- LaSiGe (space group P6/mmm): DFT (PBEsol) volume 22.2 Å³ per atom